Simulation summary

When Pr₂IrPt₃ in R3̄m, #166 is calculated with r2SCAN, the formation energy per atom is -1.0 eV/atom. We ran r2SCAN on Ba₃RhAs₃ in P6₃/mmc, #194 and found that its formation energy per atom is -0.9 eV/atom. We ran r2SCAN on BeAlBON₂ in R3m, #160 and found that its cell volume per atom is 7 A^3/atom. When FeVO₃ in P1̄, #2 is calculated with r²SCAN+U, the incompressibility is 162 GPa. When TiW2Ni in P42/mmc is calculated with r2SCAN, the calculated bandgap energy is 0.0 eV. We ran r2SCAN on MoCuSi₂ in Immm, #71 and found that its net magnetic moment μ is 0.0 μB per atom. We ran r2SCAN on NbC in P6₃/mmc, #194 (spin-restricted) and found that its incompressibility is 305 GPa. As measured, NbC (Fm-3m) has a bulk modulus of 296 GPa. We ran r2SCAN on HfTi₄Mn₂ in R3̄m, #166 and found that its largest local moment is 1.69 μ_B, its spontaneous magnetization is 0.00 T, its spin polarization ratio at the Fermi energy (absolute value) is 0.00 % and its lowest energy among non-FM spin configurations, referenced to FM is -8 meV per magnetic atom. When GaTi₂SiN₅ in P4/nmm, #129 is calculated with r2SCAN, the cell volume per atom is 11 A^3/atom. When HfTi₃Fe₂Pd₃Sn₄ in P4₂mc, #105 is calculated with r2SCAN, the incompressibility is 126 GPa. When BaI₂ in P4₂/mnm, #136 is calculated with AFQMC on cohesion (with the RPA's size correction), the auxiliary-field QMC cohesive energy E_coh is 3.58 eV/atom and the relative correlation contribution to the cohesive energy is 23 %. Measurements on BaI2 (Pnma) find a cohesive energy of 3.55 eV per atom (heats of formation). When Ba2CrMn2P2O2 in P4/mmm is calculated with HSE06, the calculated lowest direct bandgap is 1.22 eV.